First-principles data

When the (100) surface of LaMnTiGe2 (I-4m2) (4.1 Å film) is calculated with GGA-PBEsol (remark: doubtful), the surface energy is 1.64 J/m².
When TeV₃ (Pm3̄n) is calculated with r²SCAN, the cell volume per atom is 14.6 Å^3/atom.
When a sheet of scandium(III) sulfide (P3̄m1) (N = 3 layers) is calculated with GW (G0W0@r2SCAN), the computed minimum direct energy gap is 4.045 eV. Experiment gives bulk Sc2S3 (Fddd) a band gap of 2.8 eV.
When the (110) face of Ni₅Ti₃ (P4/mmm) (4.3-Å-thick slab) is calculated with WC (remark: doubtful: it includes the strain energy of another functional's geometry), the surface energy is 2.24 J/m².
When Ge substituting for P (site 5 of 5) in Ba2P7Br (P21/m) (1 in 28) is calculated with r²SCAN (remark: doubtful), the computed largest energy gap near the Fermi level is 0.386 eV.
When a molybdenum-on-gallium substitution in chalcopyrite copper gallium diselenide (I4̄2d) (25% Mo-doped) is calculated with HSE06, the computed largest energy gap near the Fermi level is 0.550 eV, the computed occupied-unoccupied gap is 0.550 eV, the total magnetization of the cell is 1 μB and the largest local spin magnetic moment μ_spin is 0.834 μB. Experiment gives undoped CuGaSe2 (I-42d) a band gap of 1.68 eV (bulk).
We ran r2SCAN+D3(BJ) on a sheet of Hf2SnSe6 (C2/m) (2 layers) and found that its E_vac − E_CBM is 5.46 eV.
We ran HSE06 on the (001) face of Ag₈Cu (P1̄) (6.1-Å-thick slab) (remark: doubtful: it includes the strain energy of another functional's geometry) and found that its surface energy is 0.96 J/m².
When a germanium-on-antimony substitution (next to 4 Ga) in ordered Ga₀.₇₅Al₀.₂₅Sb (C222₁) (sublattice concentration 1/16) is calculated with HSE06, the computed largest energy gap near the Fermi level is 0.964 eV and the computed occupied-unoccupied gap is 0.000 eV.
We ran r²SCAN on americium(III) chloride (P6₃/m) (remark: doubtful) and found that its density of electronic states g(E) within roughly 0.2 eV on either side of the Fermi level is 1.100 states/eV per atom and its degree of spin polarisation around EF is 100 %.
We ran r²SCAN on the (10-10) surface of Zr6GeSb2 (P-62m) (6.5 Å film) and found that its average nearest-neighbor distance is 2.813 angstrom, its film thickness t from the outermost nuclear positions is 4.561 angstrom and its shortest interatomic distance is 2.736 angstrom.
When a sheet of Na2H6PtO6 (P-3) (2 layers) is calculated with r2SCAN+D3(BJ), the E_vac − E_CBM is 1.66 eV.